First-principles data

Formula; Space group; Case; Functional; Remark; Highest zone-center phonon frequency [cm-1]
GaAlIn2S4; I-42m; -; PET-MAD-S 1.6 (machine-learned potential); without LO-TO splitting; 473
Pd5Ti3; P4/mmm; under biaxial strain of +3% in the (001) plane, other dimensions fixed; MEAM (force field); without LO-TO splitting; 246
HfZrZn2; P4/mmm; -; HSE; without LO-TO splitting; 189
La4RuZn; Cmmm; -; GGA-PBEsol; without LO-TO splitting; 145
Ge7C; Cm; lattice parameters set to Si7C values; r²SCAN; without LO-TO splitting; 651
VHf2Se4Te2; P3m1; -; r²SCAN+D3(BJ); without LO-TO splitting; 248
PtLaSbO6; P312; under biaxial strain of +1.6% in the (0001) plane, other dimensions fixed; r²SCAN; without LO-TO splitting; 655
InZr4B2S; P-6m2; -; GGA-PBEsol; without LO-TO splitting; 552
Ba5Sb2OTe; P4/mmm; -; r²SCAN; without LO-TO splitting; 225
Sn2Ti; I4/mcm; -; r²SCAN; without LO-TO splitting; 284
SnMgSe2; P63mc; -; DFT-LDA; without LO-TO splitting; 316
Al4S4TeSe; Cm; -3% biaxial strain in the (100) plane; HSE06+D3(BJ); without LO-TO splitting; 540